RaSrTi2O6 (Pm-3m) was studied in r²SCAN+rVV10, where its formation energy from the elements equals -3.43 eV/atom. cubic NaCd26Se26At (F-43m, #216) was studied in HSEsol, where its formation energy from the elements equals -0.72 eV/atom. Hf2Pt2SnGe (R3m) was studied in r²SCAN+rVV10, where its formation energy from the elements equals -1.06 eV/atom. rhombohedral GaSiS (R-3m, #166) was studied in r²SCAN+rVV10, where its formation energy from the elements equals -0.49 eV/atom. Ba4PdIn2O8 (I4/mmm) was studied in r²SCAN, where its formation energy from the elements equals -2.24 eV/atom. WBeSi10C12 (P-42m) was studied in r²SCAN, where its formation energy from the elements equals -0.14 eV/atom. Within r²SCAN, orthorhombic Ca2Th2C5 (Pbam, #55) is found to have a formation energy from the elements of -0.22 eV/atom. orthorhombic RbPbLaF6 (Imm2, #44) was studied in r²SCAN+U, where its formation energy from the elements equals -3.51 eV/atom. Within r²SCAN, trigonal AlNbO4 (P3121, #152) (spin-unpolarized) is found to have a formation energy from the elements of -2.97 eV/atom. rhombohedral CsLa3SnTe3 (R3m, #160) was studied in r²SCAN, where its formation energy from the elements equals -1.56 eV/atom. Within r²SCAN, ScTaW2C4 (R-3m) is found to have a formation energy from the elements of -0.36 eV/atom. Within PBEsol, cubic CaSc2O4 (Fd-3m, #227) is found to have a formation energy from the elements of -3.47 eV/atom. monoclinic ZnInAsTe (Cc, #9) (spin-unpolarized) was studied in r²SCAN+rVV10, where its formation energy from the elements equals -0.42 eV/atom. Within r²SCAN, triclinic Ti29N30 (P-1, #2) is found to have a formation energy from the elements of -1.93 eV/atom. Measurements on NbGe2 (P6222) find a formation enthalpy of -20.8 kcal/mol (298 K). Within r²SCAN, orthorhombic NbGe2 (Cmcm, #63) is found to have a formation energy from the elements of -0.19 eV/atom. Within r²SCAN, cubic CuSn4S8 (F-43m, #216) is found to have a formation energy from the elements of -0.46 eV/atom. K2B4C5N3 (Amm2) was studied in r²SCAN+rVV10, where its formation energy from the elements equals -0.64 eV/atom. Within r²SCAN, orthorhombic TaAsO5 (Ama2, #40) is found to have a formation energy from the elements of -2.20 eV/atom. Within r²SCAN, TaW4 (R-3m) is found to have a formation energy from the elements of -0.08 eV/atom. Within r²SCAN+U, tetragonal TiGeVO6 (P42nm, #102) is found to have a formation energy from the elements of -2.55 eV/atom. Within r²SCAN+rVV10, YSF (P213) is found to have a formation energy from the elements of -3.35 eV/atom. orthorhombic TlSbO2 (Pbcm, #57) was studied in r²SCAN+rVV10, where its formation energy from the elements equals -1.14 eV/atom. Within r²SCAN, Li2CaLuMgGaN4 (P21/m) is found to have a formation energy from the elements of -1.04 eV/atom. Within HSE06, orthorhombic Ti2GeO6 (Pnnm, #58) is found to have a formation energy from the elements of -2.68 eV/atom.